{"formula": "rhombohedral ZrMo4VN6", "sg": "R3", "xc": "DFT-PBEsol", "bulk modulus [GPa]": 346}
{"formula": "tetragonal Ti3Zn2Si", "sg": "P4/mmm", "xc": "PET-OMat-S (machine-learned potential)", "lowest optical phonon at the zone centre (negative if imaginary) [cm⁻¹]": 98.65}
{"formula": "orthorhombic Cs2TaOBr3Cl2", "sg": "Fmm2", "xc": "MACE-MPA-0 (machine-learned potential)", "volume [Å³/atom]": 35.7}
{"formula": "InGaO3 II", "case": "-0.75% axial strain in the [11-20] direction", "xc": "DFT-PBEsol", "static dielectric constant": 12.7}
{"formula": "RbKLiTiOF5", "sg": "Imm2", "xc": "DFT-PBEsol", "remark": "doubtful", "mean electron effective mass [m_e]": 8.09}
{"formula": "Ag2LuGaSe2Te2", "sg": "C2", "xc": "hybrid DFT (HSE06)", "density [g/cm³]": 5.958, "mean distance to the nearest neighbour [Å]": 2.586, "lattice constant a [Å]": 8.775, "lattice constant b [Å]": 12.37, "lattice constant c [Å]": 6.244, "β of the conventional cell [°]": 134.1}
{"formula": "trigonal PdO2", "sg": "P-3m1", "xc": "rVV10", "remark": "doubtful: it relaxed to a cell whose proportions differ from the given one's by over 8%", "shear modulus (Hill average) [GPa]": 47.15, "Young's modulus (Hill average) [GPa]": 117.9, "elastic constant C11 [GPa]": 300.1, "elastic constant C12 [GPa]": 79.95, "elastic constant C13 [GPa]": 34.15}
{"formula": "rhombohedral Ba3Lu4O9", "sg": "R3", "case": "+1.5% axial strain in the [1-100] direction", "xc": "DFT (r2SCAN)", "lowest optical phonon at the zone centre (negative if imaginary) [cm⁻¹]": 34.71, "mean electronic relative permittivity": 4.005, "long-wavelength refractive index (mean over directions)": 2.001}
{"formula": "tetragonal SrWS4", "sg": "I4_1/a", "xc": "PET-OMat-S (machine-learned potential)", "bulk modulus [GPa]": 31}
{"formula": "TlNaTeBr4Cl2", "sg": "C2", "xc": "hybrid DFT (HSE06)", "lowest optical phonon at the zone centre (negative if imaginary) [cm⁻¹]": 16.55}
{"formula": "cubic Ta3Ir", "sg": "Pm-3n", "xc": "DFT-PBEsol", "volume [Å³/atom]": 16.7}
{"formula": "monoclinic HfVS2Se2", "sg": "C2/m", "xc": "rVV10", "remark": "without LO-TO splitting", "highest zone-center phonon frequency [cm-1]": 320}
{"formula": "triclinic CsLiTeBrCl5", "sg": "P1", "xc": "DFT (r2SCAN)", "remark": "doubtful", "hole mass (harmonic mean over directions) [m_e]": 8.496}
{"formula": "monoclinic ordered InGaTe0.5Se2.5", "sg": "Cm", "xc": "HSE06+D3(BJ)", "highest zone-centre vibration of the computed cell [cm⁻¹]": 287.4, "energy of mixing from InGaSe3 and InGaTe3 in the Cmc21 structure [meV/atom]": 3.368}
{"formula": "tetragonal MgAl2GeN4", "sg": "I-42m", "case": "(100)-plane biaxial strain: +1.5%", "xc": "hybrid DFT (HSE06)", "calculated band gap [eV]": 4.52}
{"formula": "orthorhombic Ti2BC", "sg": "Amm2", "xc": "DFT-PBEsol", "volume [Å³/atom]": 9.6}